## monoclinic HfO2 (P21/c), interstitial Au, charge 0, spin 1/2, about C1 symmetry, nucleus: O with 4 Hf at 2.13 to 2.33 Å, 2.95 Å from the atom with the most spin
r²SCAN on HSE06 geometries results
remark: this charge is never the stable one; in a test radical the isotropic part was over 25% off the all-electron value
¹⁷O A_iso: -13.7 MHz
A_dip(¹⁷O) (A∥ = A_iso + 2A_dip): -5.07 MHz

## α-quartz SiO2 (P3221), Al on Si's site next to C on Si's site, charge +1, spin 1, about C1 symmetry, nucleus: O with 1 Si at 1.66 Å, with the most spin
DD-PBE0 on HSE06 geometries results
¹⁷O A_iso: -25.0 MHz
A_dip(¹⁷O) (A∥ = A_iso + 2A_dip): -68.6 MHz
¹⁷O C_Q: -16.1 MHz
net spin within the atom's Voronoi cell: 0.952 electrons

## α-Al2O3, nitrogen-carbon pair (N_O–C_O), charge 0, spin 1/2, about C1 symmetry, nucleus: O with 4 Al at 1.83 to 1.97 Å, 2.55 Å from the atom with the most spin
DD-PBE0 on HSE06 geometries results
¹⁷O A_iso: -12.5 MHz
A_dip(¹⁷O) (A∥ = A_iso + 2A_dip): -6.38 MHz
¹⁷O C_Q: 2.95 MHz
net spin within the atom's Voronoi cell: 0.036 electrons